DFT results

| Compound | Space group | Theory | Result |
|---|---|---|---|
| La2RhAu | R-3m | r2SCAN | field gradient Vzz (La) -1.34 ×10²¹ V/m²; field gradient's asymmetry (La) 0.00; quadrupole coupling size (La) 6.70 MHz; highest NQR line (La) 1.44 MHz; field gradient Vzz (Rh) -2.00 ×10²¹ V/m²; field gradient's asymmetry (Rh) 0.00 |
| orthorhombic Sr2Au3In | Fmmm | r2SCAN | volume 27 Å³ per atom |
| cubic Co4InS8 | F-43m | r2SCAN | site moments (Co) 0.10 μB |
| orthorhombic Ca2YAg3 | Cmmm | r2SCAN | states at the Fermi level per eV per atom of its element (Ca 3d) 0.55; states at the Fermi level per eV per atom of its element (Y 4d) 1.14; states at the Fermi level per eV per atom of its element (Ag 4d) 0.041 |
| tetragonal Tb2CoGa8 | P4/mmm | r2SCAN | shear modulus 55.7 GPa; Young's modulus 138 GPa; Poisson ratio 0.24; density 7.96 g/cm³; hydrostatic bulk modulus 86.8 GPa; universal anisotropy index 0.05 |
| TiTa | P21/m | r2SCAN | net magnetic moment 0.0 μB per atom |
| Pd9Au2Bi | P4/mmm | r2SCAN | colour CIELAB (L*) 83; colour CIELAB (a*) 0.00; colour CIELAB (b*) 4; colour CIELAB (C*) 4 |
| orthorhombic Ni5PtZn2 | Cmmm | r2SCAN | bulk modulus 197 GPa |